According to ωB97M-V with measured sublimation enthalpies, the reaction RuCl2(CO)3(g) + H2O(g) → Ru(s) + 3 CO(g) + 1/2 O2(g) + 2 HCl(g) (remark: this method missed its lab check) has a ΔH(298 K) of reaction of 3.06 eV.

At the ωB97M-V with measured sublimation enthalpies level, the net reaction Mo(CO)6(gas) + 3 H2O2(gas) → Mo(solid) + 3 CO2(gas) + 3 CO(gas) + 3 H2O(gas) (remark: this method missed its lab check) shows a ΔH(298 K) of reaction of -9.81 eV.